[PBEsol] SnHg2Cd2S5 in Imm2 (remark: without LO-TO splitting): highest phonon wavenumber at q = 0 (without LO–TO splitting) = 274 1/cm
[PBEsol] TiVCo2P2 in P-4m2 (remark: without LO-TO splitting): highest phonon wavenumber at q = 0 (without LO–TO splitting) = 383 1/cm
[EAM (force field)] Ru, under uniaxial strain of +3% in the [0001] direction, other dimensions fixed (remark: without LO-TO splitting): highest phonon wavenumber at q = 0 (without LO–TO splitting) = 348 1/cm
[PET-OMat-S+D3(BJ) (machine-learned potential)] K2ThCu2S4 in C2/m (remark: without LO-TO splitting): highest phonon wavenumber at q = 0 (without LO–TO splitting) = 310 1/cm